[r2SCAN meta-GGA] Hf21N15Sb13Tl (R3, no. 146): G = 24 GPa, Young modulus = 59 GPa
[r2SCAN meta-GGA] Ba4Bi4HfK4O24Sn3 (Fmmm, no. 69): mass density = 7.10 g/cm^3, formation energy ΔE_cp relative to the most competing phases = 30 meV/atom, cohesive energy E_c = 4.63 eV per atom
[r2SCAN meta-GGA] AsO8Sr3V (R3, no. 146): electronic dielectric constant = 3.37, lowest optical phonon frequency at Γ = 27 1/cm, highest phonon frequency at Γ with the non-analytical term correction = 960 1/cm
[the study of adsorption in HSE06 (starting from r2SCAN's structures)] AlTaW2 (P4/nmm, no. 129), (001) surface plane: ΔE_H* (HSE06) = -0.34 eV
[r2SCAN meta-GGA] CaCoPt4AuSn (Pmmn), (001) surface (remark: on (001), with the saddle 0.37 eV below the gas): r2SCAN H2O(g) dissociative chemisorption barrier = 0.00 eV
[r2SCAN meta-GGA] Ir15Os3W14 (P1, no. 1): cell volume per atom = 14.8 A^3/atom
[r2SCAN+rVV10] AsO (P3m1): ΔH_f = -1.01 eV per atom
[HSE06 hybrid DFT] BaAg2TiTe4 (I-42m): calculated E_g (direct) = 0.46 eV
[r2SCAN+rVV10] AgS2 (C2/m, no. 12): cell volume per atom = 21.2 A^3/atom
[r2SCAN+D4] GeSe27Ta52 (I4, no. 79): net magnetic moment μ = 0.00 μB/atom
[HSE06 hybrid DFT] ClCuS4Zn4 (P213, no. 198): calculated E_g (direct) = 2.98 eV
[DFT (PBEsol)] Cu2Ni3 (C2/m, no. 12): G = 86 GPa, Young modulus = 225 GPa
[r2SCAN meta-GGA] SrAl2Ge2 (P-3m1), elements: metals: lowest energy change on exchanging the positions of two dissimilar atoms = 2.22 eV
[r2SCAN meta-GGA] In2O3Ti (Pnma, no. 62): mass density = 5.06 g/cm^3, formation energy ΔE_cp relative to the most competing phases = 111 meV/atom, cohesive energy E_c = 5.07 eV per atom
[HSE06 hybrid DFT] KLiO (Cmce, no. 64): formation energy ΔE_cp relative to the most competing phases = 7 meV/atom
[r2SCAN meta-GGA] TiCoRh2 (P4/mmm), (111) surface: E_vac − E_F = 4.76 eV
[r2SCAN meta-GGA] defect pyrochlore CsO6TaTe (Imma, no. 74): ΔH_f = -2.17 eV per atom
[r2SCAN+rVV10] CsLi3Ba3Pt3 (P4/nmm) (remark: the magnetic order is undecided): maximum atomic magnetic moment μ_max = 0.07 μB, saturation magnetization = 0.01 T, abs((N_↑ − N_↓)/(N_↑ + N_↓)) at E_F = 9 %
[r2SCAN meta-GGA] Hf3O8Si (P-43m, no. 215): calculated E_g (direct) = 4.85 eV
[r2SCAN meta-GGA] As9Cs5Cu15O40Rb10Sb (Cm, no. 8): Young modulus = 33 GPa
[r2SCAN+rVV10] CuInZrS3 (Cmcm): cell volume per atom = 20.6 A^3/atom
[r2SCAN+U] spinel In2MnO4: cell volume per atom = 13.2 A^3/atom
[r2SCAN meta-GGA] S12A7 (P1, no. 1): net magnetic moment μ = 0.00 μB/atom
[r2SCAN meta-GGA] ReMnB4 (Pmma): ΔH_f = -0.33 eV per atom